DFT results

Iodine incorporated on the selenium sublattice (I$_{\mathrm{Se}}$) in 2H-niobium diselenide (substituted fraction x = 1/16) was studied in MS0 (remark: doubtful: the cells may differ in a second way, such as a distortion that only some of them made, so their differences needn't come from the stated change), where its density of states within about 0.4 eV of the Fermi level equals 0.563 states/eV per atom. Within AM05, a neutral calcium-on-yttrium antisite defect (Ca$_{\mathrm{Y}}$) in SrCa$_{2}$YSe$_{4}$ [P2/m, #10] (simulation box of 32 atoms) is found to have a density of states within about 0.4 eV of the Fermi level of 0.240 states/eV per atom. A neutral H interstitial in TiNb2Cu [P4mm] (32-atom cell) was studied in OFR2, where its density of states within about 0.4 eV of the Fermi level equals 1.005 states/eV per atom. Ba$_{7}$Al$_{4}$Ge$_{9}$ [Fmm2, #42] was studied in HSE12s, where its density of states within about 0.4 eV of the Fermi level equals 0.279 states/eV per atom. Within r²SCAN, a neutral Cu vacancy (next to 10 Au and 2 Cu) in Au5Cu3 [Cmmm] (32-atom cell) is found to have a density of states within about 0.4 eV of the Fermi level of 0.278 states/eV per atom. Within PBEsol, cadmium incorporated on the calcium sublattice (Cd$_{\mathrm{Ca}}$) (site 3 of 3) in 5H-CaAlSi (substituted fraction x = 1/15) is found to have a density of states within about 0.4 eV of the Fermi level of 0.337 states/eV per atom. Within HSE06, a neutral N vacancy (site 2 of 4) in Zr4NbCN4 [R3m] (30-atom cell) is found to have a density of states within about 0.4 eV of the Fermi level of 0.304 states/eV per atom. Molybdenum incorporated on the titanium sublattice (Mo$_{\mathrm{Ti}}$) in TiRu$_{2}$NiAl$_{2}$ [P4mm, #99] (substituted fraction x = 1/4) was studied in r²SCAN+SOC, where its density of states within about 0.4 eV of the Fermi level equals 0.516 states/eV per atom. Co4NiCu [P3m1] was studied in BLYP, where its density of states within about 0.4 eV of the Fermi level equals 0.953 states/eV per atom, its spin polarisation near the Fermi level equals -60.29 % and its largest spin moment on one atom equals 1.617 μB. Within r²SCAN, Ba substituting for Sr (9-fold site) in Sr5MgZn2 [Fmmm] (1 in 20) is found to have a density of states within about 0.4 eV of the Fermi level of 1.080 states/eV per atom. TaCo$_{3}$ [I4/mmm, #139] was studied in PBEsol, where its density of states within about 0.4 eV of the Fermi level equals 1.207 states/eV per atom, its spin polarisation near the Fermi level equals -28.50 % and its largest spin moment on one atom equals 0.902 μB. MnPt$_{4}$Zn$_{3}$ [Pmmm, #47] was studied in r²SCAN+rVV10, where its density of states within about 0.4 eV of the Fermi level equals 0.230 states/eV per atom, its spin polarisation near the Fermi level equals -5.97 % and its largest spin moment on one atom equals 4.154 μB. Within r²SCAN+rVV10, NiCu$_{5}$Al$_{2}$ [P4/mmm, #123] is found to have a density of states within about 0.4 eV of the Fermi level of 0.357 states/eV per atom. A neutral tantalum-on-titanium antisite defect (Ta$_{\mathrm{Ti}}$) (site 3 of 3) in Ti$_{3}$Ta$_{4}$SiC$_{4}$ [P3m1, #156] (simulation box of 48 atoms) was studied in r²SCAN, where its density of states within about 0.4 eV of the Fermi level equals 0.469 states/eV per atom. Sc$_{12}$FeAl$_{3}$ [P4/mmm, #123] was studied in r²SCAN (remark: doubtful: the cell isn't fully relaxed), where its density of states within about 0.4 eV of the Fermi level equals 0.966 states/eV per atom, its spin polarisation near the Fermi level equals 34.33 % and its largest spin moment on one atom equals 3.136 μB. Within HSE06, a neutral titanium vacancy defect (Vac$_{\mathrm{Ti}}$) in CrTiHfN$_{3}$ [P3m1, #156] (simulation box of 24 atoms) (remark: not the ground state) is found to have a density of states within about 0.4 eV of the Fermi level of 0.143 states/eV per atom, a spin polarisation near the Fermi level of -4.09 %, a net spin moment of the cell of 10.99 μB and a largest spin moment on one atom of 2.576 μB.